DFT results

## Pt2Mo-type Ni₂V (Immm), (010) surface, 8.8 Å film
DFT-PBEsol results
density of states N(E) averaged over approximately E_F ± 0.2 eV: 1.255 states/eV per atom

## RhLaGe₃ (I4mm)
DFT (LDA) results
density of states N(E) averaged over approximately E_F ± 0.2 eV: 0.321 states/eV per atom

## NiTiGe₂ (Pmn2₁)
DFT-PBE results
density of states N(E) averaged over approximately E_F ± 0.2 eV: 0.421 states/eV per atom

## MoWAs₂I₂ (Pm), 2D sheet, 1 layer
DFT (LDA) results
density of states N(E) averaged over approximately E_F ± 0.2 eV: 0.426 states/eV per atom